DFT results

AlN (P63mc), ordered alloy with Mg on 1 of 8 Al sites, wurtzite structure, neutral Al7MgN8 cell of symmetry P3m1, in tension along [0001], other stresses relaxed by r²SCAN -> magnetic moment (per 16-atom cell, at 0% tensile strain) 1 μB, magnetic moment (per 16-atom cell, at 1% tensile strain) 1 μB, magnetic moment (per 16-atom cell, at 2.5% tensile strain) 1 μB, magnetic moment (per 16-atom cell, at 5% tensile strain) 1 μB, magnetic moment (per 16-atom cell, at 7.5% tensile strain) 1 μB, magnetic moment (per 16-atom cell, at 10% tensile strain) 1 μB
Ni (Fm-3m), in shear on (111) along [11-2], other stresses relaxed by GGA-PBEsol -> magnetic moment (per 1-atom cell, at 0% shear strain) 0.62 μB, magnetic moment (per 1-atom cell, at 1.4% shear strain) 0.62 μB, magnetic moment (per 1-atom cell, at 3.5% shear strain) 0.62 μB, magnetic moment (per 1-atom cell, at 7% shear strain) 0.62 μB, magnetic moment (per 1-atom cell, at 10.5% shear strain) 0.62 μB, magnetic moment (per 1-atom cell, at 12.2% shear strain) 0.61 μB